{"formula": "gas-phase dissociative ionization e⁻ + WO2H(OiPr) → W(O)H(OiPr)⁺ + O + 2 e⁻", "xc": "r2SCAN-D4//ωB97X-D3(BJ)", "remark": "not checked against measurements", "thermochemical onset at 0 K [eV]": 15.07}
{"formula": "gas-phase dissociative electron attachment e⁻ + Hf(vinyl)Cl3 → Hf(vinyl)Cl2 + Cl⁻", "xc": "PBE0-D3(BJ)//ωB97X-D3(BJ)", "remark": "not checked against measurements", "thermochemical onset at 0 K [eV]": 1.68}
{"formula": "appearance of H⁺ from gaseous BH₂(SiH₃) under electron impact (co-products: BH(SiH₃) + 2 e⁻)", "xc": "r2SCAN-D4//ωB97X-D3(BJ)", "remark": "not checked against measurements", "thermochemical onset at 0 K [eV]": 17.71}
{"formula": "the gas-phase dissociative ionization e⁻ + B(OEt) → B⁺ + OEt + 2 e⁻", "xc": "CCSD(T)//ωB97X-D3(BJ)", "remark": "not checked against measurements; a structure keeps a stray imaginary mode", "thermochemical onset at 0 K [eV]": 14.43}
{"formula": "loss of F⁻ from ZrOF on gas-phase electron attachment to leave neutral ZrO", "xc": "r2SCAN-D4//ωB97X-D3(BJ)", "remark": "not checked against measurements; a ground state's spin is unsure", "thermochemical onset at 0 K [eV]": 3.12}
{"formula": "gas-phase ion-pair formation e⁻ + Se(SiMe3)Cl → SeCl⁻ + SiMe3⁺ + e⁻", "xc": "B2GP-PLYP-D3(BJ)//ωB97X-D3(BJ)", "remark": "not checked against measurements", "thermochemical onset at 0 K [eV]": 7.17}
{"formula": "gas-phase DI channel e⁻ + SiHFBrI → 2e⁻ + SiFBrI⁺ + H", "xc": "B2GP-PLYP-D3(BJ)//ωB97X-D3(BJ)", "remark": "not checked against measurements", "thermochemical onset at 0 K [eV]": 11.38}
{"formula": "gas-phase dissociative ionization e⁻ + Hdmap → CH3CH(CH2)OH⁺ (rearranged) + NMe2 + 2 e⁻", "case": "parent molecule: 1-dimethylamino-2-propanol", "xc": "ωB97M-V//ωB97X-D3(BJ)", "thermochemical onset at 0 K [eV]": 9.09}
{"formula": "electron-impact ion-pair formation from gas-phase SeOBr giving SeBr⁺ and O⁻", "xc": "r2SCAN-D4//ωB97X-D3(BJ)", "remark": "not checked against measurements", "thermochemical onset at 0 K [eV]": 11.65}
{"formula": "appearance of F⁺ from gaseous C₃F₆ under electron impact (co-products: CF₃CCF₂ + 2 e⁻)", "case": "parent molecule: hexafluoropropene", "xc": "PBE0-D3(BJ)//ωB97X-D3(BJ)", "thermochemical onset at 0 K [eV]": 22.44}
{"formula": "gas-phase dissociative electron attachment e⁻ + BMe(OMe) → B(OMe) + CH3⁻", "xc": "CCSD(T)//ωB97X-D3(BJ)", "remark": "not checked against measurements", "thermochemical onset at 0 K [eV]": 2.22}
{"formula": "gas-phase dissociative electron attachment e⁻ + Fe(allyl)2 → Fe(allyl)⁻ + allyl", "xc": "PBE0-D3(BJ)//ωB97X-D3(BJ)", "remark": "not checked against measurements", "thermochemical onset at 0 K [eV]": 2.25}
{"formula": "gas-phase dissociative ionization e⁻ + SrCp2 → SrCp⁺ + Cp + 2 e⁻", "xc": "r2SCAN-D4//ωB97X-D3(BJ)", "remark": "not checked against measurements", "thermochemical onset at 0 K [eV]": 8.51}
{"formula": "appearance of H⁺ from gaseous SbHBr₂ under electron impact (co-products: SbBr₂ + 2 e⁻)", "xc": "r2SCAN-D4//ωB97X-D3(BJ)", "remark": "not checked against measurements", "thermochemical onset at 0 K [eV]": 16.09}
{"formula": "reaction Bi(OH)(g) + e⁻ → Bi⁻(g) + OH(g)", "xc": "PBE0-D3(BJ)//ωB97X-D3(BJ)", "remark": "not checked against measurements", "thermochemical onset at 0 K [eV]": 1.59}
{"formula": "the gas-phase dissociative ionization e⁻ + Be(OH)2 → Be(OH) + OH⁺ + 2 e⁻", "xc": "ωB97M-V//ωB97X-D3(BJ)", "remark": "not checked against measurements", "thermochemical onset at 0 K [eV]": 18.94}
{"formula": "gas-phase dissociative ionization e⁻ + InMe(NHtBu) → In(NHtBu)⁺ + CH3 + 2 e⁻", "xc": "ωB97M-V//ωB97X-D3(BJ)", "remark": "not checked against measurements", "thermochemical onset at 0 K [eV]": 7.97}
{"formula": "gas-phase dissociative electron attachment e⁻ + Rh(MeCp)(cod) → Rh(cod) + MeCp⁻", "case": "cod: 1,5-cyclooctadiene", "xc": "PBE0-D3(BJ)//ωB97X-D3(BJ)", "remark": "not checked against measurements", "thermochemical onset at 0 K [eV]": 2.29}
{"formula": "gas-phase dissociative electron attachment e⁻ + MoOCl(OiPr) → MoO(OiPr)⁻ + Cl", "xc": "ωB97M-V//ωB97X-D3(BJ)", "remark": "not checked against measurements", "thermochemical onset at 0 K [eV]": 3.32}
{"formula": "gas-phase dissociative ionization e⁻ + Si(OH)2(OEt)2 → Si(OH)2(OEt)⁺ + OEt + 2 e⁻", "xc": "ωB97M-V//ωB97X-D3(BJ)", "remark": "not checked against measurements; a structure keeps a stray imaginary mode", "thermochemical onset at 0 K [eV]": 11.56}
{"formula": "the gas-phase ion-pair formation e⁻ + AsO2I → AsO2⁻ + I⁺ + e⁻", "xc": "B2GP-PLYP-D3(BJ)//ωB97X-D3(BJ)", "remark": "not checked against measurements", "thermochemical onset at 0 K [eV]": 8.32}
{"formula": "gas-phase dissociative ionization e⁻ + RhCp(CO)(N2) → RhCp(CO)⁺ + N2 + 2 e⁻", "xc": "PBE0-D3(BJ)//ωB97X-D3(BJ)", "remark": "not checked against measurements", "thermochemical onset at 0 K [eV]": 7.92}
{"formula": "the gas-phase dissociative ionization e⁻ + Co(allyl)(CO) → Co(CO) + allyl⁺ + 2 e⁻", "xc": "r2SCAN-D4//ωB97X-D3(BJ)", "remark": "not checked against measurements", "thermochemical onset at 0 K [eV]": 11.00}
{"formula": "gas-phase dissociative ionization e⁻ + GaEtCl → GaCl⁺ + C2H5 + 2 e⁻", "xc": "CCSD(T)//ωB97X-D3(BJ)", "remark": "not checked against measurements", "thermochemical onset at 0 K [eV]": 10.61}
{"formula": "gas-phase dissociative ionization e⁻ + Nb(NtBu)(NEt2)2 → Nb(NEt2)2⁺ (rearranged) + NtBu + 2 e⁻", "xc": "ωB97M-V//ωB97X-D3(BJ)", "remark": "not checked against measurements", "thermochemical onset at 0 K [eV]": 10.82}
{"formula": "gas-phase dissociative electron attachment e⁻ + In(C5Me5)Me → InMe⁻ + C5Me5", "xc": "ωB97M-V//ωB97X-D3(BJ)", "remark": "not checked against measurements", "thermochemical onset at 0 K [eV]": 0.83}
{"formula": "gas-phase electron-impact dissociative ionization YCl₃(NH₃) + e⁻ → NH₃⁺ + YCl₃ + 2e⁻", "xc": "PBE0-D3(BJ)//ωB97X-D3(BJ)", "remark": "not checked against measurements", "thermochemical onset at 0 K [eV]": 11.48}
{"formula": "appearance of Cl⁺ from gaseous RuCl₂Br₂ under electron impact (co-products: RuClBr₂ + 2 e⁻)", "xc": "PBE0-D3(BJ)//ωB97X-D3(BJ)", "remark": "not checked against measurements", "thermochemical onset at 0 K [eV]": 15.45}
{"formula": "gas-phase dissociative ionization e⁻ + EtSH → CH2CH2SH + H⁺ + 2 e⁻", "case": "parent molecule: ethanethiol", "xc": "PBE0-D3(BJ)//ωB97X-D3(BJ)", "remark": "not checked against measurements", "thermochemical onset at 0 K [eV]": 17.74}
{"formula": "the gas-phase dissociative ionization e⁻ + AlCl2(NC4H8) → AlCl2⁺ + NC4H8 + 2 e⁻", "case": "ligand: pyrrolidino", "xc": "CCSD(T)//ωB97X-D3(BJ)", "remark": "not checked against measurements", "thermochemical onset at 0 K [eV]": 11.87}
{"formula": "gas-phase dissociative ionization e⁻ + Ir(acac)2 → Ir(acac)⁺ + acac + 2 e⁻", "case": "acac: acetylacetonato", "xc": "ωB97M-V//ωB97X-D3(BJ)", "remark": "not checked against measurements", "thermochemical onset at 0 K [eV]": 11.79}
{"formula": "the gas-phase ion-pair formation e⁻ + SiH3Br → SiH2Br⁺ + H⁻ + e⁻", "xc": "B2GP-PLYP-D3(BJ)//ωB97X-D3(BJ)", "remark": "not checked against measurements", "thermochemical onset at 0 K [eV]": 10.99}